Computed values

[PBEsol] BeMgSe₂ [#122]: lowest optical-branch frequency at the BZ center (negative for an imaginary mode) = 90.14 1/cm, relative permittivity ε_r (electronic contribution, averaged over directions) = 5.545, average κ_L at 300 K = 15.03 W/(m K), κ_lat ⊥ c at 300 K = 15.55 W/(m K), lattice thermal conductivity κ_L along c at 300 K = 13.98 W/(m K), orientation-averaged phonon thermal conductivity at 300 K for isotopically pure material = 16.35 W/(m K)